Computed values

trigonal SnNCl (P3m1), -2% uniaxial strain along [1-100] by PBE+D3 → elastic strain energy 3.068 meV/atom, uniaxial stress (tension positive) -2.531 GPa
Ga2NP (P3m1), +2.4% uniaxial strain along [0001], other dimensions held by PET-MAD-S 1.6 (machine-learned potential) → elastic strain energy 7.157 meV/atom, uniaxial stress (tension positive) 5.894 GPa
monoclinic ordered Sn₀.₂₅Ge₀.₇₅Se₀.₅Te₀.₅ (Pm), -1.5% biaxial strain in the (001) plane by rev-vdW-DF2 → elastic strain energy 3.424 meV/atom, average of the two in-plane principal stresses (tension taken as positive) -1.344 GPa
tetragonal GaAl₂PAs₂ (I4̄m2), +1% biaxial strain in the (001) plane by DFT (PBE) → elastic strain energy 1.521 meV/atom, average of the two in-plane principal stresses (tension taken as positive) 1.103 GPa
monoclinic ordered FeGa₁.₅Al₁.₅ (P2/m), +0.5% biaxial strain in the (001) plane by PET-OMat-S (machine-learned potential) → elastic strain energy 0.465 meV/atom, average of the two in-plane principal stresses (tension taken as positive) 0.941 GPa
monoclinic ScAlO₃ (Cm), -2.4% uniaxial strain along [100], other dimensions held by DFT (r2SCAN) → elastic strain energy 4.572 meV/atom, uniaxial stress (tension positive) -5.675 GPa
hexagonal Ga₃V₃N₈ (P6̄), +3% uniaxial strain along [0001], other dimensions held by DFT (PBEsol) → elastic strain energy 10.03 meV/atom, uniaxial stress (tension positive) 8.432 GPa
monoclinic ordered Hf₀.₅Ti₀.₅RuO₄ (P2/m), -1.2% uniaxial strain along [100] by DFT (PBE) → elastic strain energy 0.570 meV/atom, uniaxial stress (tension positive) -1.302 GPa
monoclinic Cd₅ZnS₅Se (P2), +3% uniaxial strain along [001], other dimensions held by Stillinger-Weber (force field) → elastic strain energy 7.236 meV/atom, uniaxial stress (tension positive) 3.128 GPa
WMoO6, sheet, +0.8% biaxial strain in its plane by DFT (PBEsol) → elastic strain energy 1.815 meV/atom, avg. in-plane σ2D (tension > 0) 2.418 N/m
trigonal ordered W₀.₅Mo₀.₅N (P3m1), +2% biaxial strain in the (0001) plane by SevenNet-0 (machine-learned potential) → elastic strain energy 14.80 meV/atom, average of the two in-plane principal stresses (tension taken as positive) 10.69 GPa
CuAlTi2O6 (R3), +2.4% biaxial strain in the (0001) plane by MACE-MPA-0 (machine-learned potential) → elastic strain energy 14.79 meV/atom, average of the two in-plane principal stresses (tension taken as positive) 9.460 GPa
monoclinic InGaAlN₃ (Cm), +2.25% shear strain between [001] and [010] by PET-OMAD-S (machine-learned potential) → elastic strain energy 1.714 meV/atom, shear stress σs 1.974 GPa
hexagonal HfRhGe (P6̄2m), -2% uniaxial strain along [0001] by MACE-MPA-0 (machine-learned potential) → elastic strain energy 2.652 meV/atom, uniaxial stress (tension positive) -2.466 GPa
ordered Hf₀.₅Ti₀.₅SSe, 2D slab, -1.6% biaxial strain in its plane by DFT (PBEsol) → elastic strain energy 5.124 meV/atom, avg. in-plane σ2D (tension > 0) -1.292 N/m
orthorhombic Li₄TiO₄ (Cmcm), +4.5% shear strain between [001] and [010] by rigid-ion Morse (force field) → elastic strain energy 2.662 meV/atom, shear stress σs 1.871 GPa
hexagonal VN (P6₃/mmc), +1.5% biaxial strain in the (0001) plane by PET-OMat-S (machine-learned potential) → elastic strain energy 8.158 meV/atom, average of the two in-plane principal stresses (tension taken as positive) 9.731 GPa
orthorhombic ordered Hf₀.₂₅Zr₀.₇₅O₂ (Amm2), -3% biaxial strain in the (001) plane by DFT (PBEsol) → elastic strain energy 38.74 meV/atom, average of the two in-plane principal stresses (tension taken as positive) -19.10 GPa
Ruddlesden-Popper Ba₂SnO₄, +1.5% biaxial strain in the (001) plane by DFT (PBEsol) → elastic strain energy 4.014 meV/atom, average of the two in-plane principal stresses (tension taken as positive) 2.707 GPa
LiNbO3 (P21/c), -1.5% uniaxial strain along [100] by PET-OMAD-S (machine-learned potential) → elastic strain energy 0.448 meV/atom, uniaxial stress (tension positive) -0.721 GPa
CuPt-ordered In₀.₅Ga₀.₅As (R3m), -1.5% biaxial strain in the (0001) plane by DFT (PBE) → elastic strain energy 4.550 meV/atom, average of the two in-plane principal stresses (tension taken as positive) -1.825 GPa
tetragonal AgCuGa₂Se₄ (I4̄), +2% biaxial strain in the (001) plane, other dimensions held by PET-MAD-S 1.6 (machine-learned potential) → elastic strain energy 7.123 meV/atom, average of the two in-plane principal stresses (tension taken as positive) 2.341 GPa
CrB-type CuZr, +3% biaxial strain in the (100) plane by PET-OMat-S (machine-learned potential) → elastic strain energy 16.57 meV/atom, average of the two in-plane principal stresses (tension taken as positive) 4.952 GPa
PtPdSnSi (Pmc21), -0.5% biaxial strain in the (010) plane by PET-OMat-S (machine-learned potential) → elastic strain energy 0.460 meV/atom, average of the two in-plane principal stresses (tension taken as positive) -0.797 GPa
Ti6AlSiC4 (P-6m2), +3% biaxial strain in the (0001) plane, other dimensions held by DFT (r2SCAN) → elastic strain energy 29.40 meV/atom, average of the two in-plane principal stresses (tension taken as positive) 12.14 GPa
GeSi11 (P-4m2), +1.2% biaxial strain in the (001) plane by Tersoff (force field) → elastic strain energy 2.531 meV/atom, average of the two in-plane principal stresses (tension taken as positive) 1.656 GPa
orthorhombic SiO₂ (Ima2), -1.6% biaxial strain in the (001) plane by PET-MAD-S 1.6 (machine-learned potential) → elastic strain energy 3.226 meV/atom, average of the two in-plane principal stresses (tension taken as positive) -1.824 GPa
rutile SnO₂ (P4₂/mnm), +2% uniaxial strain along [100] by MACE-MPA-0 (machine-learned potential) → elastic strain energy 1.910 meV/atom, uniaxial stress (tension positive) 2.471 GPa
Fe2SSe, sheet, +3% uniaxial strain along a shortest lattice vector by DFT (PBE) → elastic strain energy 5.968 meV/atom, σ2D (uniaxial, tensile positive) 1.929 N/m
hexagonal BN, -3% biaxial strain in the (0001) plane by DFT (LDA) → elastic strain energy 61.28 meV/atom, average of the two in-plane principal stresses (tension taken as positive) -40.94 GPa
MgZnGe2O6 (R3), +1.5% biaxial strain in the (0001) plane by SevenNet-0 (machine-learned potential) → elastic strain energy 5.598 meV/atom, average of the two in-plane principal stresses (tension taken as positive) 5.758 GPa
InGaN2 (P-4m2), +1.8% shear strain between [110] and [001] by GFN1-xTB (tight binding) → elastic strain energy 0.772 meV/atom, shear stress σs 0.911 GPa